Computed values

LiAg<sub>2</sub>CuCl<sub>4</sub> (Pmn2<sub>1</sub>) | DFT (r2SCAN) | hole effective mass along b: 6.0 m_e | hole effective mass along the c axis: 11 m_e | hole effective mass along [100]: 19 m_e
Ba<sub>2</sub>YAlO<sub>5</sub> (P2<sub>1</sub>/c) | DFT (r2SCAN) | hole effective mass along b: 2.5 m_e | effective mass of holes at 5° to the c-axis: 9.9 m_e | hole eff. mass (5° from bc-plane normal): 26 m_e
Na2AgZnF8 (P-1) | DFT (r2SCAN) | effective mass of holes at 3° to the c-axis: 2.3 m_e
Cs3BaCa2Cl9 (P-3m1) | r2SCAN+rVV10 | m* of holes parallel to the (001) plane: 2.9 m_e | hole effective mass along the c axis: 3.6 m_e
Tl2CuPa2S6 (C2/m) | r2SCAN+rVV10 | effective mass of holes at 10° to the a-axis: 15 m_e | hole effective mass along b: 29 m_e
LiCuPuSe3 (Cmcm) | DFT (r2SCAN) | hole effective mass along the c axis: 1.8 m_e | hole effective mass along [100]: 6.9 m_e
β′-Gd<sub>2</sub>Mo<sub>3</sub>O<sub>12</sub> | DFT (r2SCAN) | hole effective mass along [100]: 38 m_e
Cs<sub>2</sub>LaTbS<sub>4</sub> (P2/m) | r2SCAN+rVV10 | effective mass of holes at 5° to the a-axis: 0.84 m_e | hole effective mass along b: 1.1 m_e | hole mass 5° off the ab-plane normal: 3.6 m_e
NaTl2Rh3F12 (R-3m) | DFT (r2SCAN) | m* of holes parallel to the (001) plane: 6.3 m_e | hole effective mass along the c axis: 23 m_e
Cs(NH<sub>3</sub>)NH<sub>2</sub> (Pnma) | DFT (r2SCAN) | hole effective mass along b: 4.1 m_e | hole effective mass along the c axis: 11 m_e | hole effective mass along [100]: 24 m_e
CH<sub>3</sub>ClN<sub>4</sub>O<sub>4</sub> (P2<sub>1</sub>/c) | r2SCAN+rVV10 | hole effective mass along [100]: 5.6 m_e
tetragonal BaTiO<sub>3</sub> (P4mm) | DFT (r2SCAN) | m* of holes parallel to the (001) plane: 1.1 m_e
(HBr)(HI) (Cm) | r2SCAN+rVV10 | hole effective mass along b: 0.64 m_e | hole effective mass along [100]: 1.3 m_e | hole effective mass along the c axis: 10 m_e
Cu2ZrTeSeS (C2/m) | DFT (r2SCAN) | hole effective mass along b: 0.26 m_e | hole effective mass at 22° from [10−1]: 1.7 m_e | hole effective mass at 29° from [101]: 3.3 m_e
IrWTe<sub>4</sub> (Cm) | r2SCAN+rVV10 | hole eff. mass (12° from bc-plane normal): 0.51 m_e | effective mass of holes at 12° to the c-axis: 0.89 m_e | hole effective mass along b: 1.5 m_e
Na2ZrMo3O12 (C2/c) | DFT (r2SCAN) | effective mass of holes at 4° to the c-axis: 4.5 m_e | hole effective mass along b: 6.6 m_e | hole eff. mass (4° from bc-plane normal): 10 m_e
Sr<sub>4</sub>PbPt<sub>4</sub>O<sub>11</sub> (P-1) | DFT (r2SCAN) | hole effective mass along [100]: 6.3 m_e | hole mass 3° off the ab-plane normal: 32 m_e
Rb2Sn2SbAs (P3m1) | r2SCAN+rVV10 | m* of holes parallel to the (001) plane: 0.81 m_e | hole effective mass along the c axis: 0.17 m_e
Hf<sub>3</sub>TiSe<sub>8</sub> (R-3m) | r2SCAN+rVV10 | m* of holes parallel to the (001) plane: 0.20 m_e | hole effective mass along the c axis: 3.5 m_e
KPuS<sub>2</sub> (R-3m) | r2SCAN+rVV10 | m* of holes parallel to the (001) plane: 0.47 m_e | hole effective mass along the c axis: 5.6 m_e
K<sub>2</sub>ScCrO<sub>4</sub> (P2/m) | r2SCAN+U | hole effective mass along b: 2.8 m_e | hole effective mass along [100]: 12 m_e
CsP4N7 (Pnma) | DFT (r2SCAN) | hole effective mass along b: 0.72 m_e | hole effective mass along the c axis: 3.5 m_e
Mn2FeReO6 (P21/c) | r2SCAN+U | hole effective mass along b: 1.8 m_e | hole eff. mass (3° from bc-plane normal): 2.7 m_e | effective mass of holes at 3° to the c-axis: 3.0 m_e
C<sub>7</sub>H<sub>14</sub>Ag<sub>2</sub>N<sub>4</sub>S<sub>2</sub> (P-1) | r2SCAN+rVV10 | effective mass of holes at 4° to the a-axis: 1.6 m_e | effective mass of holes at 5° to the ac-plane normal: 23 m_e
CrW<sub>3</sub>(PO<sub>4</sub>)<sub>6</sub> (P1) | r2SCAN+U | effective mass of holes at 25° to the ac-plane normal: 10 m_e | effective mass of holes at 13° to the a-axis: 24 m_e | hole mass 15° off the ab-plane normal: 33 m_e
Ca<sub>3</sub>MgTe<sub>4</sub> (P4/mmm) | r2SCAN+rVV10 | m* of holes parallel to the (001) plane: 0.61 m_e | hole effective mass along the c axis: 0.69 m_e
Tl<sub>2</sub>Cu<sub>2</sub>MnBr<sub>6</sub> (C2/m) | r2SCAN+U+rVV10 | hole effective mass along b: 1.1 m_e | effective mass of holes at 6° to the a-axis: 2.8 m_e | hole mass 6° off the ab-plane normal: 14 m_e
YTiBO<sub>5</sub> (C2/c) | DFT (r2SCAN) | hole eff. mass (8° from bc-plane normal): 1.7 m_e | effective mass of holes at 8° to the c-axis: 3.3 m_e | hole effective mass along b: 4.1 m_e
C8H11N5 (P-1) | r2SCAN+rVV10 | hole effective mass at 16° from [10−1]: 13 m_e | hole effective mass at 12° from [101]: 36 m_e
GaNH<sub>2</sub> (P3m1) | r2SCAN+rVV10 | m* of holes parallel to the (001) plane: 0.79 m_e
U<sub>2</sub>Ta<sub>6</sub>O<sub>19</sub> (Cmcm) | r2SCAN+U | hole effective mass along b: 20 m_e | hole effective mass along the c axis: 34 m_e
RbVCl2F (P4/mmm) | r2SCAN+U | m* of holes parallel to the (001) plane: 11 m_e | hole effective mass along the c axis: 8.4 m_e